With transition-state theory on rev-vdW-DF2//r2SCAN+rVV10 (no better than guessing on published processes), we obtain for the initial uptake of bis(acetylacetonato)dicarbonylruthenium with no inhibitor on Si(100)-(2×1):H with one H per dimer atom versus amorphous SiO2 with 4.1 OH nm⁻² (precursor at 10 Pa) (remark: this method missed its lab check on sticking probabilities; first steps on ideal surfaces, not a film's selectivity; one patch of a glass that a learned potential made; the slab has a lower form; this approach missed its lab check on selectivity; uptake on H-terminated Si may be too low; uptake on SiO2 is rough) an uptake-rate ratio of hydrogen-passivated silicon to SiO2 at 250 °C (log10 scale) of -4.1 and an uptake-rate ratio of hydrogen-passivated silicon to SiO2 at 350 °C (log10 scale) of -4.0.